With rev-vdW-DF2, we obtain for the reaction Zr(CH3O)(MeCp)2(CH3)* + H* → Zr(MeCp)2(CH3)* + CH3OH* on Al-terminated D023-ZrAl3(110) (remark: the saddle is only one stage's, and another may be higher; the barrier may be too low, as DFT didn't follow the whole path; DFT didn't follow the whole path) a length of the breaking Zr-O bond in the transition state of 3.27 Å, a r(O···H) of the newly forming bond in the transition structure of 0.99 Å, an imaginary frequency of the transition state (magnitude, rigid slab) of 53 cm^-1, a net atomic Bader charges summed over the adsorbate in the transition state of -0.25 e and a ZPVE correction to the forward barrier height of 0.09 eV.